Computed values

According to r2SCAN meta-GGA, RbPt2Se3 in R-3m, rhombohedral has an enthalpy of formation of -0.76 eV per atom.

According to SevenNet-0 (machine-learned potential), Au4CuIn in P3m1, trigonal has a polycrystalline shear modulus in the Voigt-Reuss-Hill approximation of 8.34 GPa, a Young's modulus (Voigt–Reuss–Hill average) of 24.33 GPa, a c11 of 101.8 GPa, a c12 of 91.95 GPa, a c13 of 95.95 GPa and a c33 of 137.8 GPa.

At the DFT (PBEsol) level, BaCrNiAs2 in I-4m2, tetragonal (at p = 12 GPa) (remark: without LO-TO splitting) shows an ω_max(Γ) of 350 cm^-1.

According to DFT (PBEsol), In4HfO8 in C2/m, monoclinic (remark: without LO-TO splitting) has an ω_max(Γ) of 721 cm^-1.